DFT results

trigonal V$_2$N (P-31m), interstitial gold diffusion; r2SCAN; q$_{Bader}$(Au) at the transition state: -0.83 e; Au magnetic moment at the saddle point: 0 μ_B; relaxation volume at the saddle point: 18.9 Å³; closest Au-V contact in the saddle-point configuration: 2.27 Å; closest Au-N contact in the saddle-point configuration: 2.56 Å
orthorhombic TiSi$_2$ (Cmcm), interstitial gold diffusion, a < c < b; r2SCAN; gold Bader net charge in the minimum-energy state: -2.72 e; magnetic moment of Au in the lowest-energy state: 0 μ_B; ΔV$_{rel}$ (ground state): 30.4 Å³; shortest Au-Si distance in the lowest-energy state: 2.29 Å; shortest Au-Ti distance in the lowest-energy state: 2.78 Å
Au interstitial in a-Ti$_{38}$B$_{25}$N$_{37}$, relaxation started from the biggest holes in the network, averaged over sites; r2SCAN (remark: a learned potential made the glass); QTAIM charge of Au at the equilibrium position: -0.54 e; atoms-in-molecules (AIM) volume of Au at its stable site: 20.3 Å³; Au magmom, relaxed site: 0 μ_B; distance from Au to its nearest neighbor at rest: 2.21 Å
cubic RuTi (Pm-3m), vacancy-mediated gold diffusion, substituting for Ru, as a complex with a vacant Ru site; r2SCAN; q$_{Bader}$(Au) at the transition state: -1.63 e; Au magnetic moment at the saddle point: 0 μ_B; relaxation volume at the saddle point: 5.5 Å³; closest Au-Ti contact in the saddle-point configuration: 2.69 Å; closest Au-Ru contact in the saddle-point configuration: 3.02 Å
Au interstitial in a-Al$_2$O$_3$, total cell charge -1, mean over cells of the lowest-energy site; r2SCAN (remark: a learned potential made the glass); Bader charge of Au: -0.81 e; spin moment of the whole cell (N↑ − N↓): 0.0 μ_B
VN (P-6m2), Au migration by the vacancy mechanism, on N's site, paired with a vacancy of N; r2SCAN; gold Bader net charge in the minimum-energy state: -1.03 e; magnetic moment of Au in the lowest-energy state: 0 μ_B; ΔV$_{rel}$ (ground state): 18.5 Å³; shortest Au-V distance in the lowest-energy state: 2.24 Å; shortest Au-N distance in the lowest-energy state: 2.87 Å
an extra Au atom in amorphous SiO2, charge +1, mean over cells; r2SCAN (remark: a learned potential made the glass); q$_{Bader}$(Au) at the migration saddle: 0.68 e; transition-state total magnetic moment for migration: 0.0 μ_B; first-neighbor distance of Au at the saddle point for migration: 2.30 Å; elastic strain energy of the glass network at the migration transition state: 0.42 eV